Calculated properties

With r²SCANh, we obtain for Ca2GeSiN4 (Cm) a magnetization M of 0.00 μB per atom.
Calculations on NaScSe2 (No. 156) with r²SCAN yield a magnetization M of 0.00 μB per atom.
Calculations on PBr4Cl (No. 215) with r²SCAN+D4 yield a magnetization M of 0.00 μB per atom.
With r²SCAN+rVV10, we obtain for VO(OH) (vanadium oxyhydroxide) (No. 33) a magnetization M of 0.50 μB per atom.
Calculations on Tl3AlF6 (thallium hexafluoroaluminate) (No. 164) with GGA-PBE yield a magnetization M of 0.00 μB per atom.
With r²SCAN, we obtain for La2PtH3O2 (No. 12) a magnetization M of 0.00 μB per atom.
With r²SCAN, we obtain for Li3Fe4S7 (R3) a magnetization M of 0.00 μB per atom.
Calculations on Rb2MnPtF6 (No. 139) with r²SCAN+U yield a magnetization M of 0.00 μB per atom.
With r²SCAN+rVV10, we obtain for Cs2TlAsBr6 (No. 225) a magnetization M of 0.00 μB per atom.
With r²SCAN+rVV10, we obtain for Tl2AgTaS4 (No. 70) a magnetization M of 0.00 μB per atom.
With r²SCAN+rVV10, we obtain for ScHf2TiN5 (No. 8) a magnetization M of 0.00 μB per atom.
Calculations on Sr2ZnO2I2 (No. 64) with r²SCAN+rVV10 yield a magnetization M of 0.00 μB per atom.
Calculations on LuCoBe (No. 62) with r²SCAN yield a magnetization M of 0.00 μB per atom.
With r²SCAN+U, we obtain for SrFe2O4 (No. 14) a magnetization M of 0.00 μB per atom.
Calculations on KCoPO4·H2O (Pc) with r²SCAN+U yield a magnetization M of 0.00 μB per atom.
Calculations on Ti3Sn2 (No. 166) with r²SCAN yield a magnetization M of 0.76 μB per atom.
Calculations on Li5AsSe (No. 160) with r²SCAN+rVV10 yield a magnetization M of 0.00 μB per atom.
Calculations on Ca2MnGeO6 (No. 14) with r²SCAN+U yield a magnetization M of 0.30 μB per atom.
With r²SCAN+D4, we obtain for Zn2GaSbN4 (No. 31) a magnetization M of 0.00 μB per atom.
With r²SCAN, we obtain for K3Os4O12 (P4/mmm) a magnetization M of 0.00 μB per atom.
With GGA-PBE, we obtain for SrZnF4 (I41/a) a magnetization M of 0.00 μB per atom.
With PBE0, we obtain for TlAlF6 (No. 163) a magnetization M of 0.00 μB per atom.
With r²SCAN, we obtain for RbCaFe4P4 (No. 123) a magnetization M of 0.00 μB per atom.
With r²SCAN, we obtain for TlBiO2 (No. 11) a magnetization M of 0.00 μB per atom.